First-principles data

compound & symmetry & functional & result \\
\hline
Ti12TaSn3 & Pmmm & r2SCAN meta-GGA & main component Vzz of the EFG tensor at Ta 15.1 ×10²¹ V/m²; electric field gradient asymmetry η at the tantalum nucleus 0.32; magnitude of the Ta quadrupole coupling constant 1156 MHz; highest-frequency Ta NQR line 245 MHz \\
Ho7Co4InGe12 & P4/m & r2SCAN meta-GGA & N_5d(EF) of Ho in states/(eV·Ho atom) 0.44; N_3d(EF) of Co in states/(eV·Co atom) 0.88; N_5s(EF) of In in states/(eV·In atom) 0.016; N_5p(EF) of In in states/(eV·In atom) 0.12; N_4s(EF) of Ge in states/(eV·Ge atom) 0.032; N_4p(EF) of Ge in states/(eV·Ge atom) 0.21 \\
AgMnIn2Te4 & Fmm2 & r²SCAN+rVV10 & bulk modulus B0 34 GPa \\
LaRh2Al10 & Cmcm & r2SCAN meta-GGA & color coordinate L* 83; color coordinate a* 0.00; CIELAB yellow-blue coordinate b* 2; chroma C* 2 \\